## monoclinic As3Ga5In2Sb4 (space group Cm)
DFT-r2SCAN results
density: 5.508 g/cm³
avg. NN distance rNN: 2.560 Å
unit-cell parameter a: 18.66 Å
unit-cell parameter b: 4.285 Å
c-axis lattice parameter: 10.50 Å
lattice angle β of the conventional cell: 112.1 °

## Y4Te5Se3 (space group Fmm2)
DFT-r2SCAN results
density: 6.333 g/cm³
avg. NN distance rNN: 3.105 Å
unit-cell parameter a: 8.575 Å
unit-cell parameter b: 8.598 Å
c-axis lattice parameter: 17.50 Å
mean interatomic distance between tellurium and its 5 nearest neighbouring atoms: 3.125 Å

## Ti4AlC2As (space group P-6m2)
DFT-r2SCAN results
density: 4.847 g/cm³
avg. NN distance rNN: 2.287 Å
unit-cell parameter a: 3.121 Å
c-axis lattice parameter: 12.89 Å
avg. NN distance at the Ti site (3 neighbors): 2.131 Å

## orthorhombic BrCs2I3Mg (space group Immm)
DFT-r2SCAN results
density: 4.079 g/cm³
avg. NN distance rNN: 3.135 Å
unit-cell parameter a: 5.463 Å
unit-cell parameter b: 5.868 Å
c-axis lattice parameter: 19.06 Å
mean nearest-neighbour distance of Br: 2.732 Å

## BaCaSe6 (space group Amm2)
DFT-r2SCAN results
density: 4.304 g/cm³
avg. NN distance rNN: 2.562 Å
unit-cell parameter a: 5.744 Å
unit-cell parameter b: 8.245 Å
c-axis lattice parameter: 10.61 Å
mean interatomic distance between barium and its 10 nearest neighbouring atoms: 3.352 Å

## tetragonal AlCuIr2 (space group P4mm)
DFT-r2SCAN results
density: 14.91 g/cm³
avg. NN distance rNN: 2.514 Å
unit-cell parameter a: 2.895 Å
c-axis lattice parameter: 6.314 Å
avg. NN distance at the Ir site (13 neighbors): 2.754 Å

## rhombohedral AgCoNi2 (space group R-3m)
DFT-r2SCAN results
density: 9.556 g/cm³
avg. NN distance rNN: 2.484 Å
unit-cell parameter a: 2.594 Å
c-axis lattice parameter: 25.43 Å
avg. NN distance at the Ag site (12 neighbors): 2.670 Å

## orthorhombic PdPt2Si (space group Fmmm)
DFT-r2SCAN results
density: 15.01 g/cm³
avg. NN distance rNN: 2.489 Å
unit-cell parameter a: 7.669 Å
unit-cell parameter b: 7.674 Å
c-axis lattice parameter: 7.889 Å
avg. NN distance at the Si site (12 neighbors): 2.755 Å